DFT results

thermal ALD of Ru on Ru(0001) from [RuCl2(CO)3]2, then O2, then NH3, doses: 10 Pa for 2 s then 100 Pa for 10 s then 100 Pa for 10 s, with 5 s purges by a mean-field microkinetic model on optB88-vdW//rev-vdW-DF2 (worse than guessing on published processes) (remark: this model missed its lab check; the model has no sink for the precursor's carbon, so any that stays limits growth; no growth of Ru, with solid RuO2 favoured; that may be false, as this functional puts deposition too far uphill) → net growth per cycle of ruthenium at a deposition temperature of 100 °C 0.00 atoms/nm², net growth per cycle of ruthenium at a deposition temperature of 200 °C 0.00 atoms/nm², net growth per cycle of ruthenium at a deposition temperature of 300 °C 0.00 atoms/nm²